r²SCAN run on Rb2TiBrCl5 [I4mm], +0.75% uniaxial strain along [110] finished: strain energy per atom = 0.022 meV atom⁻¹, longitudinal stress in uniaxial tension (+) or compression (−) = 0.111 GPa
PET-OMAD-S (machine-learned potential) run on Mg2HfPb [P4/mmm], +6.75% shear strain between [100] and [001] finished: strain energy per atom = 12.53 meV atom⁻¹, shear stress τ = 2.752 GPa
PET-OMat-S (machine-learned potential) run on barium zirconate [I4/mcm], +2.25% shear strain between [100] and [001] (remark: doubtful) finished: strain energy per atom = 2.025 meV atom⁻¹, shear stress τ = 1.885 GPa
PET-OMAD-S+D3(BJ) (machine-learned potential) run on SbAs3Se6 [P21/m], +1.6% uniaxial strain along [100], other dimensions held finished: strain energy per atom = 1.430 meV atom⁻¹, longitudinal stress in uniaxial tension (+) or compression (−) = 1.213 GPa
PET-MAD-S 1.6+D3(BJ) (machine-learned potential) run on PAt3 [R-3], +0.75% biaxial strain in the (0001) plane (remark: doubtful: it relaxed to a cell whose proportions differ from the given one's by over 8%) finished: strain energy per atom = 0.357 meV atom⁻¹, average of the two in-plane principal stresses (tension taken as positive) = 0.167 GPa
PET-OMat-S (machine-learned potential) run on dimagnesium carbide [Fm-3m], +2% uniaxial strain along [111] finished: strain energy per atom = 1.511 meV atom⁻¹, longitudinal stress in uniaxial tension (+) or compression (−) = 1.812 GPa
SevenNet-l3i5 (machine-learned potential) run on InAl6P7 [R3m], -2% uniaxial strain along [11-20] finished: strain energy per atom = 2.882 meV atom⁻¹, longitudinal stress in uniaxial tension (+) or compression (−) = -2.145 GPa
PET-OMAD-S (machine-learned potential) run on PbZn7O8 [P3m1], +1.5% biaxial strain in the (0001) plane finished: strain energy per atom = 3.200 meV atom⁻¹, average of the two in-plane principal stresses (tension taken as positive) = 2.686 GPa
PET-OMat-S (machine-learned potential) run on H2V2O5 [C2/m], +1.2% biaxial strain in the (001) plane finished: strain energy per atom = 2.328 meV atom⁻¹, average of the two in-plane principal stresses (tension taken as positive) = 3.116 GPa
HSE06 run on metacinnabar (mercury sulfide), -3.6% uniaxial strain along [111] finished: strain energy per atom = 8.358 meV atom⁻¹, longitudinal stress in uniaxial tension (+) or compression (−) = -2.553 GPa
r²SCAN run on InGa4Al2Sb7 [R3m], -4.5% biaxial strain in the (0001) plane, other dimensions held finished: strain energy per atom = 55.62 meV atom⁻¹, average of the two in-plane principal stresses (tension taken as positive) = -7.254 GPa
r²SCAN run on wurtzite-derived Zn2PN3, +2% biaxial strain in the (001) plane, other dimensions held finished: strain energy per atom = 11.43 meV atom⁻¹, average of the two in-plane principal stresses (tension taken as positive) = 8.610 GPa
HSE06+D3 run on paraelectric thiourea (CH4N2S), -1.2% uniaxial strain along [001] (remark: doubtful: the cell may not be fully relaxed) finished: strain energy per atom = -0.024 meV atom⁻¹, longitudinal stress in uniaxial tension (+) or compression (−) = 0.010 GPa
PBEsol run on La2Pt3ZnSn4 [P-4m2], +3% biaxial strain in the (001) plane, other dimensions held (remark: doubtful) finished: strain energy per atom = 25.31 meV atom⁻¹
PET-OMAD-S (machine-learned potential) run on W2Ir4CuNi [P4/nmm], +3% biaxial strain in the (001) plane finished: strain energy per atom = 28.04 meV atom⁻¹, average of the two in-plane principal stresses (tension taken as positive) = 10.90 GPa
PET-OMat-S (machine-learned potential) run on Ti2CuAl3 [P6_3/mmc], +2.4% shear strain between [11-20] and [0001] finished: strain energy per atom = 2.160 meV atom⁻¹, shear stress τ = 1.894 GPa
SevenNet-l3i5 (machine-learned potential) run on CeIrAl4Ga2 [P4/mmm], +2.25% shear strain between [110] and [001] finished: strain energy per atom = 0.813 meV atom⁻¹, shear stress τ = 0.617 GPa
PBEsol run on Lu3AlO6 [Cmc2_1], +3.6% biaxial strain in the (100) plane, other dimensions held finished: strain energy per atom = 34.58 meV atom⁻¹, average of the two in-plane principal stresses (tension taken as positive) = 11.21 GPa
MS-B86bl run on Sn3SeTe2 [I4/mmm], +1.5% uniaxial strain along [001] finished: strain energy per atom = 2.485 meV atom⁻¹, longitudinal stress in uniaxial tension (+) or compression (−) = 1.700 GPa
PET-OMat-S (machine-learned potential) run on Fe5Al3 [Cmmm], +0.75% uniaxial strain along [001] finished: strain energy per atom = 0.410 meV atom⁻¹, longitudinal stress in uniaxial tension (+) or compression (−) = 1.575 GPa
r2SCAN+D3(BJ) run on Hf2Zr2Se7Te [Pm], +1.5% uniaxial strain along [100] finished: strain energy per atom = 1.892 meV atom⁻¹, longitudinal stress in uniaxial tension (+) or compression (−) = 1.595 GPa
PET-OMAD-S (machine-learned potential) run on Si5CSn4 [R3m], +1% biaxial strain in the (11-20) plane, other dimensions held finished: strain energy per atom = 2.481 meV atom⁻¹, average of the two in-plane principal stresses (tension taken as positive) = 1.654 GPa
SevenNet-l3i5 (machine-learned potential) run on SrGeP2O8 [C2/m], -1.2% biaxial strain in the (001) plane finished: strain energy per atom = 2.426 meV atom⁻¹, average of the two in-plane principal stresses (tension taken as positive) = -2.577 GPa
r²SCAN run on Rh5PtNi4 [P3m1], -3.6% uniaxial strain along [0001], other dimensions held (remark: doubtful) finished: strain energy per atom = 21.64 meV atom⁻¹, longitudinal stress in uniaxial tension (+) or compression (−) = -15.34 GPa